Calculations on GaAl3Sb2As2 (space group R3m) with PET-OMAD-S (machine-learned potential) yield a G_H of 30.45 GPa, an E_VRH of 77.22 GPa, a C11 of 99.57 GPa, a C12 of 33.03 GPa, a C13 of 31.11 GPa and a C33 of 110.3 GPa.

With PBE+D3(BJ), we obtain for a free-standing 2D crystal of BiSb3S6 (+1.6% biaxial strain in its plane) an electron affinity (EA) of 5.2 eV.

Calculations on NbWO5 (space group Amm2) with PET-OMAD-S (machine-learned potential) yield a G_H of 68.57 GPa, an E_VRH of 185.0 GPa, a highest phonon frequency at q = 0 for the cell used in the calculation of 750.9 cm⁻¹, a Voigt-Reuss-Hill Poisson ratio ν_VRH of 0.349, a speed of sound (longitudinal, polycrystalline) of 6.861 km s⁻¹ and a polycrystalline shear wave velocity of 3.305 km s⁻¹.

Calculations on NbTaV2Si4 (space group Pmmm) (on the lattice of HfTaV2Si4) with PBEsol yield a DOS within ~0.2 eV of E_F of 0.627 states/eV per atom.

Calculations on hafnium tetrachloride (space group P2/c) (-3% uniaxial strain along [001]) with PBE+D3(BJ) yield a first-shell Hf bond distance (max.) of 2.655 Å and a ⟨ε_⊥⟩ of 1.053 %.

With PBE+D3(BJ), we obtain for W2Mo2S3Se5 (space group P3m1) (+1.6% biaxial strain in the (0001) plane, other dimensions held) an E(ε) − E(0) of 7.394 meV atom⁻¹ and a mean in-plane stress σ_∥ (positive = tensile) of 3.889 GPa.

With r2SCAN, we obtain for YSc3AlN5 (space group Cm) an a-axis length of 10.58 Å, a unit-cell edge length b of 3.197 Å, a lattice parameter c of 7.841 Å, a mass density of 4.609 g/cm3, an average nearest-neighbor distance ⟨d_NN⟩ of 2.172 Å and an angle between the a and c axes of the conventional cell of 119.4 °.

With LDA, we obtain for YTiO3 (space group Pm-3m) a Voigt-Reuss-Hill Poisson ratio ν_VRH of 0.355, a speed of sound (longitudinal, polycrystalline) of 7.606 km s⁻¹, a polycrystalline shear wave velocity of 3.608 km s⁻¹ and a Debye temperature from elastic constants of 543.2 K.

Calculations on Sc2GeHfO7 (space group Cm) (+1% biaxial strain in the (001) plane) with r2SCAN yield a calculated direct band gap of 5.122 eV.

Calculations on anti-Ruddlesden-Popper Ca4P2O with HSE06@PBE yield a calculated direct band gap of 2.480 eV.

Calculations on a free-standing 2D crystal of SnSiSSe3 (on the lattice of SnGeSSe3) with HSE06 (remark: doubtful: this k-mesh is coarse for a metal) yield an ionisation energy of 6.3 eV.

Calculations on SrZrN2 (space group R-3m) (-2.4% biaxial strain in the (0001) plane, other dimensions held) with PBE yield an E(ε) − E(0) of 21.64 meV atom⁻¹ and a mean in-plane stress σ_∥ (positive = tensile) of -10.20 GPa.